* SnNi₅ [R32], spins alternating (10-10) planes: AM05 total magnetic moment per atom 0.00 μB per atom
* Nb₅Se₂ [I4/mmm], on the lattice of Nb5Te2: r²SCAN+D3(BJ) electronic DOS in a window of about ±0.2 eV centered on the Fermi energy 0.830 states/eV per atom